formula, space group, case, functional, remark, CBM effective mass [m_0]
ordered Cd₀.₇₅Zn₀.₂₅S₀.₅Te₀.₅, "R3m, #160", -, r2SCAN+rVV10, -, 0.12
AgPO3, R-3, -, hybrid DFT (HSE06), -, 0.43
ordered CuGa₀.₅Al₀.₅S₂, "I4̄, #82", uniaxial strain ε = -3% along [110], hybrid DFT (HSE06), -, 0.23
BeCd₃S₄, "I4̄2m, #121", -, mTASK, -, 0.26
LaYO₂Te, "I4mm, #107", biaxially strained by -1.6% in the (001) plane, DFT (PBEsol), -, 5.02
Cs2NaLi2Br5, P-1, -, DFT (r2SCAN), -, 0.41
N, "P6₃/mmc, #194", biaxially strained by +1% in the (0001) plane, rev-vdW-DF2, -, 1.85
C₂H₆Br₅SeTa, "Cmc2₁, #36", biaxially strained by +0.8% in the (100) plane, r2SCAN+D3(BJ), doubtful, 3.91
KPbCoH₆, "Cm, #8", -, hybrid DFT (HSE06), doubtful, 0.86
TlTaO₃, "Fd3̄m, #227", -, DFT (r2SCAN), -, 0.32
C14H18Ag2Cl4N2, C2/m, +3% biaxial strain in the (001) plane, TASK, -, 1.62
Si₂C₃, "C2/m, #12", -, TASK, -, 0.54